Simulation summary

1. MoO2(010) [P21/c]/GaS(0001) [P63/mmc]: r2SCAN+rVV10 shortest distance across 3.06 Å, interface dipole 0.27 eV